DFT results

* SnReTe4 [P3m1]: PBE (remark: doubtful: it includes the strain energy of another functional's geometry) ΔE$_f$ 0.2 eV atom⁻¹
* trigonal InGaSbAs [P3m1]: MACE-MPA-0 (machine-learned potential) atomic volume 30 Å³ per atom
* hexagonal ScN [P-6m2]: PBEsol energy relative to the P63/mmc phase 384.4 meV/atom
* hexagonal TaNbP$_2$ [P-6m2]: PBE ΔE$_f$ -1.0 eV atom⁻¹